When cyclo[CH2CHCHCHCHCH](ad) → C6H6(ad) + H(ad) on molybdenum (321) is calculated with harmonic transition-state theory on r²SCAN+rVV10//rev-vdW-DF2 (remark: the same calculation in rev-vdW-DF2 missed its lab check on barriers), the log10 k_fwd (s⁻¹) at 200 °C is 11.9, the log10 k_fwd (s⁻¹) at 300 °C is 12.2, the log10 k_fwd (s⁻¹) at 400 °C is 12.4 and the common logarithm of the rate constant of the back reaction in s⁻¹ per site, at 300 °C and unit coverages is 3.7.
We ran harmonic transition-state theory on rev-vdW-DF2 on the reaction Ru(Me-amd)(CO)* → Ru(Me-amd)* + CO* on Ru(10-11) (Me-amd: N,N'-dimethylacetamidinate) (remark: this method missed its lab check on barriers; close to its periodic image, so may depend on the cell's size) and found that its log10 k_fwd (s⁻¹) at 200 °C is 8.1, its log10 k_fwd (s⁻¹) at 300 °C is 9.0 and its log10 k_fwd (s⁻¹) at 400 °C is 9.7.